Formula, Theory, Remark, Energy of reaction with all species adsorbed separately [eV]
the reaction cyclo[CCCH(O)CHCH]* → cyclo[CCCCH(O)CH]* + H* on Ru(10-15), rev-vdW-DF2, not checked against measurements, 0.05
step in which adsorbed CH₃ and adsorbed O react to give adsorbed CH₂ and adsorbed OH on Mo(110), RPBE//rev-vdW-DF2, not checked against measurements, 0.91